We ran r2SCAN on SrBaLi2As2 (space group P-3m1) and found that its atomic volume is 25 A^3/atom.
When Pd5TiSi4 (space group P4/mmm) is calculated with MACE-MPA-0 (machine-learned potential), the lowest optical phonon frequency at Γ (imaginary shown as negative) is 34.44 cm-1.
We ran r2SCAN on Cd2HgZnSe4 (space group Cm) (-1.6% biaxial strain in the (001) plane) and found that its atomic volume is 27 A^3/atom.
When CoTa (space group Cmcm) is calculated with HSE06, the formation energy is 0.0 eV atom⁻¹.